Computed values

r²SCAN+rVV10 run on CsKAgP in P21/m finished: P 3p PDOS per atom integrated over occupied states = 4.6, occupied P 3p band centre relative to the VBM = -1.05 eV
r2SCAN run on MnFeSn4 in I4/mcm finished: Mn 3d PDOS per atom integrated over occupied states = 5.6, mean energy of the filled manganese 3d states measured from the Fermi level = -3.20 eV, Fe 3d PDOS per atom integrated over occupied states = 6.9, mean energy of the filled iron 3d states measured from the Fermi level = -2.40 eV, Sn 5s PDOS per atom integrated over occupied states = 1.5, mean energy of the filled tin 5s states measured from the Fermi level = -7.35 eV
r²SCAN+rVV10 run on C₁₂H₁₂CoN₈O₂ in P2₁/c finished: N 2p PDOS per atom integrated over occupied states = 3.3, occupied N 2p band centre relative to the VBM = -5.34 eV, H 1s PDOS per atom integrated over occupied states = 0.6, occupied H 1s band centre relative to the VBM = -6.70 eV
r2SCAN run on Cu₃PdSr₄ in Pmm2 finished: Pd 4d PDOS per atom integrated over occupied states = 9.7, mean energy of the filled palladium 4d states measured from the Fermi level = -2.81 eV, Cu 3d PDOS per atom integrated over occupied states = 9.9, mean energy of the filled copper 3d states measured from the Fermi level = -2.86 eV
r2SCAN run on CuF₆KRu in C2 finished: F 2p PDOS per atom integrated over occupied states = 5.6, occupied F 2p band centre relative to the VBM = -5.40 eV
r2SCAN run on Ho2O2(CN2) in P-3m1 finished: Ho 5d PDOS per atom integrated over occupied states = 1.2, occupied Ho 5d band centre relative to the VBM = -2.96 eV, C 2p PDOS per atom integrated over occupied states = 1.9, occupied C 2p band centre relative to the VBM = -4.57 eV, O 2p PDOS per atom integrated over occupied states = 4.9, occupied O 2p band centre relative to the VBM = -2.17 eV
r²SCAN+rVV10 run on Br₄ClCs₈H₃ in R3̄m finished: Cl 3p PDOS per atom integrated over occupied states = 5.8, occupied Cl 3p band centre relative to the VBM = -2.64 eV
r2SCAN run on Ag₂Ba₃Pt₂Zn₄ in P3̄m1 finished: Ba 5p PDOS per atom integrated over occupied states = 6.0, mean energy of the filled barium 5p states measured from the Fermi level = -13.88 eV, Pt 5d PDOS per atom integrated over occupied states = 9.5, mean energy of the filled platinum 5d states measured from the Fermi level = -2.89 eV, Ag 4d PDOS per atom integrated over occupied states = 9.9, mean energy of the filled silver 4d states measured from the Fermi level = -5.16 eV